Calculated properties

Crystal, Space group, Case, Method, Remark, Result
CdZnSeTe, "R3m, no. 160", "Ga-on-Zn substitution (Ga_Zn), 1 in 7", GGA-PBE, doubtful: it includes the strain energy of another functional's geometry, substitution energy 0.66 eV
B₄N₃P(010), "Cm, no. 8", 5.2 Å film, GGA-PBEsol, -, ionization energy 5.61 eV
wurtzite InAs, "P6₃mc, no. 186", "neutral In vacancy defect (Vac_In), under -3% of biaxial strain in the (0001) plane, 36-atom cell", GGA-PBE, -, mean outward displacement of first-shell atoms from the defect site -0.410 angstrom; maximum host-atom displacement 0.431 angstrom
NaTiWO₄, "P3m1, no. 156", -, r²SCAN+D3(BJ), -, formation energy from the elements -2.29 eV atom⁻¹